{"formula": "a-HfO2 (6.7 OH/nm²)", "case": "reaction O-H* + HfCl4 → O-HfCl3* + HCl at a full inhibitor layer of dichlorodimethylsilane (bound by SiMe2Cl2 + H* → SiC2H6Cl* + HCl; 3.3 per nm²), less one molecule per cell,, 1.19 nm² cell, gas at 10 Pa", "xc": "transition-state theory on ωB97M-V//r2SCAN+rVV10", "remark": "not checked against measurements; one patch of a glass that a learned potential made; with estimated vibrations", "log10 of the net rate per site in s⁻¹, ignoring competing reactions (150 °C)": -1.9, "log10 of the net rate per site in s⁻¹, ignoring competing reactions (250 °C)": 0.4, "log10 of the net rate per site in s⁻¹, ignoring competing reactions (350 °C)": 0.3}
{"formula": "TiN(111) capped by 1 ML O in the next-layer N positions, with one in three O bearing H", "case": "reaction Mo(PhEt)2 → MoC8H10(H)* + C8H10* (addition of the surface's O-H to its PhEt ligand and its Mo, with what it took from the surface in brackets, in which further bonds part too; Mo(PhEt)2 = bis(ethylbenzene)molybdenum), 1.62 nm² cell", "xc": "optB88-vdW//r2SCAN+rVV10", "remark": "r2SCAN+rVV10 missed its lab check on barriers", "activation barrier (from the adsorbed state) [eV]": 2.01, "transition-state energy (relative to the separated reactants) [eV]": 0.50}
{"formula": "amorphous SiO2 with 4.1 OH per nm²", "case": "trihydrido(trimethylamine)aluminium adsorbed on a full inhibitor layer of (dimethylamino)trimethylsilane (bound by SiMe3(NMe2) + H* → SiC3H9* + C2H7N; 2.8 per nm²), less one molecule per cell,, 1.45 nm² cell, gas at 10 Pa", "xc": "transition-state theory on HSE06-D3(BJ)//r2SCAN+rVV10", "remark": "not checked against measurements; one patch of a glass that a learned potential made; the slab has a lower form; with estimated vibrations", "log10 of the equilibrium fractional coverage by the intact molecule, ignoring reactions (250 °C)": -6.5}
{"formula": "bare W(110)", "case": "reaction [C8H17S]* + HfCl4 → Cl* + [C8H17S]HfCl3* at a full inhibitor layer of 1-octanethiol (bound by OctSH → C8H17S* + ½ H2; 6.1 per nm²), less one molecule per cell,, 1.48 nm² cell", "xc": "r2SCAN+rVV10", "reacting Hf-S distance at the transition state [Å]": 2.65, "reacting Hf-Cl distance at the transition state [Å]": 3.08, "reacting Cl-W distance at the transition state [Å]": 2.46}